First-principles data

We ran r²SCAN on rock-salt aluminium nitride and found that its ion-clamped dielectric constant is 4.75, its minimum optical phonon frequency at q = 0 is 466 cm^-1, its ω_max(Γ) with LO–TO splitting is 904 cm^-1 and its average frequency of the IR-active modes is 466 cm^-1. Measurements on AlN (P63mc) find an electronic permittivity of 4.6. We ran r²SCAN on Mg5Mo4Re2O24 [P-1, No. 2] and found that its ion-clamped dielectric constant is 2.42, its minimum optical phonon frequency at q = 0 is 22 cm^-1 and its ω_max(Γ) with LO–TO splitting is 1047 cm^-1.